Simulation summary

## bare Ru(0001) surface, surface Ru atom (bonded to 9 Ru, and to 2 C and Co of the adsorbate; 0.1 Å above the adsorbate-free surface's top heavy atom; one of 2 alike) beside intact adsorbed dicobalt hexacarbonyl tert-butylacetylene, surface coverage 0.63 nm⁻²
r²SCAN+rVV10 results
remark: partly dissociated, with a bond stretched by over 18%
shortest bond length Ru-Ru: 2.64 Å
longest bond length Ru-Ru: 2.77 Å
shortest bond length Ru-C (to the adsorbate): 2.07 Å
longest bond length Ru-C (to the adsorbate): 2.17 Å
bond length Ru-Co (to the adsorbate): 2.58 Å

## amorphous In-Ga-Zn oxide (In:Ga:Zn = 2:3:1), O atom (bonded to 1 In, 1 Ga and 1 Zn; 2.82 Å from the defect) at an O vacancy (charge 0; the missing O was bonded to 2 In and 1 Ga; nearest metals Ga at 1.5 Å, In at 1.7 Å, In at 2.5 Å, Ga at 2.8 Å and Zn at 3.1 Å)
r²SCAN results
remark: such values missed their lab check; a learned potential made the glass
quadrupole coupling C_Q of ¹⁷O: 5.85 MHz
field-gradient asymmetry η: 0.52

## Cu(dmap)2 adsorbed on Al/Cu-terminated η2-CuAl(001) (axes b < c < a), dmap: 1-dimethylamino-2-propoxide
rev-vdW-DF2 results
shortest bond from adsorbate Cu to surface Al: 2.44 Å
shortest bond from adsorbate Cu to surface Cu: 2.48 Å
shortest bond from adsorbate O to surface Al: 1.78 Å
shortest bond from adsorbate N to surface Al: 2.22 Å
longest C-C bond length within the adsorbate: 1.54 Å
longest Cu-O bond length within the adsorbate: 2.21 Å

## (0001) GaN capped with HfO$_2$, Ga atom (bonded to 3 N at 2.05 to 2.08 Å and 1 Hf at 2.96 Å; 3.8 Å from the defect's centre; 0.6 Å into the GaN from the interface at the Ga face (0001) of GaN) at an O vacancy (charge 0; 2.5 Å into the amorphous HfO2 from the interface at the Ga face (0001) of GaN) in a stack
HSE06 results
remark: one small model of the interface; atoms move off their sites
intrinsic-atomic-orbital (IAO) charge of Ga (ground state): 0.25 e